First-principles data

At the r²SCAN level, the 10 O atoms (those within 4 Å of the defect) at an O vacancy (charge 0; the missing O was bonded to 1 Ga and 2 Zn; nearest metals Ga at 1.4 Å, Zn at 1.6 Å, Zn at 2.4 Å, Zn at 3.2 Å and In at 3.5 Å) in low-density amorphous InGaZnO₄ (5.24 g/cm³) (remark: not checked against measurements; a learned potential made the glass) shows a mean initial-state O 1s binding-energy shift (relative to the same atoms without the defect) of -0.05 eV.
At the r²SCAN level, the 13 O atoms (those within 4 Å of the defect) at an O vacancy (charge +2; the missing O was bonded to 2 In and 1 Ga; nearest metals In at 2.0 Å, In at 2.4 Å, Ga at 2.6 Å, Ga at 3.0 Å and Ga at 3.4 Å) in amorphous In-Ga-Zn oxide (In:Ga:Zn = 3:2:1) (remark: not checked against measurements; a learned potential made the glass; without the cell's charged background, about 0.2 eV higher per unit of positive charge) shows a mean initial-state O 1s binding-energy shift (relative to the same atoms without the defect) of 0.03 eV.
According to r²SCAN, the 11 O atoms (those within 4 Å of the defect) at interstitial H (charge -1; as H on metal; nearest metals In at 1.8 Å, Zn at 2.2 Å, Zn at 2.5 Å, Zn at 3.2 Å and In at 3.3 Å) in amorphous 5:1:6 indium-gallium-zinc oxide (remark: not checked against measurements; a learned potential made the glass; usually not the lowest form at this charge; without the cell's charged background, about 0.2 eV higher per unit of positive charge) has a mean initial-state O 1s binding-energy shift (relative to the same atoms without the defect) of -0.14 eV.
According to r²SCAN, the 11 non-hydroxyl O atoms (those within 4 Å of the defect) at interstitial H (charge -1; as a hydroxyl; nearest metals In at 2.4 Å, In at 2.5 Å, Ga at 2.6 Å, Zn at 2.7 Å and Zn at 2.8 Å) in amorphous 3:1:2 indium-gallium-zinc oxide (remark: not checked against measurements; a learned potential made the glass; metals trap two of the electrons, and in HSE06 such forms are almost never as stable as charge +1; without the cell's charged background, about 0.2 eV higher per unit of positive charge) has a mean initial-state O 1s binding-energy shift (relative to the same atoms without the defect) of -0.13 eV.
According to r²SCAN, the 10 non-hydroxyl O atoms (those within 4 Å of the defect) at interstitial H (charge +1; as a hydroxyl; nearest metals In at 2.5 Å, In at 2.7 Å, In at 2.8 Å, In at 2.8 Å and In at 2.9 Å) in amorphous indium-zinc oxide (5:1 In:Zn) (remark: not checked against measurements; a learned potential made the glass; without the cell's charged background, about 0.2 eV higher per unit of positive charge) has a mean initial-state O 1s binding-energy shift (relative to the same atoms without the defect) of -0.03 eV.
According to r²SCAN, the 12 O atoms (those within 4 Å of the defect) at an O vacancy (charge +2; the missing O was bonded to 4 Zn; nearest metals Zn at 2.3 Å, Zn at 2.7 Å, Zn at 2.8 Å, Zn at 3.4 Å and Zn at 3.7 Å) in amorphous gallium-zinc oxide (1:5 Ga:Zn) (remark: not checked against measurements; a learned potential made the glass; without the cell's charged background, about 0.2 eV higher per unit of positive charge) has a mean initial-state O 1s binding-energy shift (relative to the same atoms without the defect) of 0.06 eV.
According to PBEsol on HSE06 geometries, the model's 2 O atoms bonded to three Hf and one Si in the amorphous HfO2 in a stack of HfO2/SiO2 on Si0.75Ge0.25(001) strained to Si (remark: atoms' shifts narrowly missed their lab check; one small model of the interface; the alloy is an ordered stand-in; includes this model's interface dipole) has a mean initial-state O 1s binding-energy shift (relative to the mean line inside the amorphous SiO2 on the channel's upper face) of 0.60 eV, a lowest initial-state O 1s binding-energy shift (relative to the mean line inside the amorphous SiO2 on the channel's upper face) of 0.60 eV and a highest initial-state O 1s binding-energy shift (relative to the mean line inside the amorphous SiO2 on the channel's upper face) of 0.60 eV.
According to r²SCAN, the 11 O atoms (those within 4 Å of the defect) at an O vacancy (charge +2; the missing O was bonded to 1 Ga and 2 Zn; nearest metals Zn at 1.9 Å, Ga at 2.4 Å, Zn at 2.5 Å, Ga at 2.8 Å and Zn at 3.6 Å) in amorphous 1:3:6 indium-gallium-zinc oxide (remark: not checked against measurements; a learned potential made the glass; without the cell's charged background, about 0.2 eV higher per unit of positive charge) has a mean initial-state O 1s binding-energy shift (relative to the same atoms without the defect) of 0.02 eV.
According to r²SCAN, the 17 O atoms (those within 4 Å of the defect) at an O vacancy holding two H (charge 0; as two H on metals; the missing O was bonded to 2 In, 1 Ga and 1 Zn; nearest metals Zn at 1.9 Å, In at 2.2 Å, Ga at 2.3 Å, In at 2.6 Å and Zn at 3.1 Å) in amorphous 2:1:2 indium-gallium-zinc oxide (remark: not checked against measurements; a learned potential made the glass; includes a lasting rearrangement of the glass) has a mean initial-state O 1s binding-energy shift (relative to the same atoms without the defect) of 0.14 eV.
At the PBEsol on HSE06 geometries level, the model's 3 O atoms bonded to two In, one Ga and one Zn in the amorphous InGa3Zn2O8 in a stack of amorphous HfO2 on amorphous InGa3Zn2O8 (remark: atoms' shifts narrowly missed their lab check; one small model of the interface) shows a mean initial-state O 1s binding-energy shift (relative to the mean line inside the amorphous InGa3Zn2O8) of -0.01 eV, a lowest initial-state O 1s binding-energy shift (relative to the mean line inside the amorphous InGa3Zn2O8) of -0.32 eV and a highest initial-state O 1s binding-energy shift (relative to the mean line inside the amorphous InGa3Zn2O8) of 0.17 eV.
According to r²SCAN, the 11 non-hydroxyl O atoms (those within 4 Å of the defect) at interstitial H (charge -1; as a hydroxyl; nearest metals In at 2.6 Å, In at 2.8 Å, In at 2.8 Å, In at 2.9 Å and Ga at 3.0 Å) in amorphous indium-gallium oxide (3:1 In:Ga) (remark: not checked against measurements; a learned potential made the glass; the structure isn't a minimum in HSE06; it may ionize in a larger cell; metals trap two of the electrons, and in HSE06 such forms are almost never as stable as charge +1; includes a lasting rearrangement of the glass; without the cell's charged background, about 0.2 eV higher per unit of positive charge) has a mean initial-state O 1s binding-energy shift (relative to the same atoms without the defect) of -0.09 eV.
At the r²SCAN level, the 12 O atoms (those within 4 Å of the defect) at an O vacancy (charge +2; the missing O was bonded to 3 In and 2 Zn; nearest metals In at 2.5 Å, In at 2.5 Å, Zn at 2.5 Å, In at 2.6 Å and Zn at 2.7 Å) in amorphous indium-zinc oxide (1:5 In:Zn) (remark: not checked against measurements; a learned potential made the glass; without the cell's charged background, about 0.2 eV higher per unit of positive charge) shows a mean initial-state O 1s binding-energy shift (relative to the same atoms without the defect) of 0.28 eV.